Simulation summary

1. Mg3ZnCd2Te6 in P31m: PBEsol+D3 (remark: doubtful: it includes the strain energy of another functional's geometry) alloy formation enthalpy from the P3m1 parent compounds MgZnTe$_{2}$ and MgCdTe$_{2}$ -4.089 meV per atom